First-principles data

Calculations on a C-for-N substitution in Al2NP (space group Pmc2_1) (1/16 substitution) with r2SCAN yield a ΔE_sub of 2.96 eV. With PET-OMAD-S (machine-learned potential), we obtain for Al substituting for Mg (next to 6 Ga and 6 Mg) in Mg2Ga (space group P-62m) (1 in 24) a ΔE_sub of 0.22 eV. Calculations on an Al-for-Pt substitution in BaPtSr (space group F-43m) (1/8 substitution) with r2SCAN (remark: doubtful) yield a ΔE_sub of 2.45 eV. With HSE06, we obtain for a Si-for-As substitution in As2B3Sb (space group I-4m2) (1/10 substitution) (remark: doubtful: it includes the strain energy of another functional's geometry) a ΔE_sub of 0.88 eV.